cubic BP (F-43m), brittle cleavage parallel to the (111) crystallographic plane, cleaved between atomic layers 1.96 Å apart, one surface B-terminated and the other P-terminated / r2SCAN+rVV10 on r2SCAN geometries (remark: not checked against measurements) / critical stress σc for rigid cleavage, estimated at the r²SCAN peak-stress opening: 40.2 GPa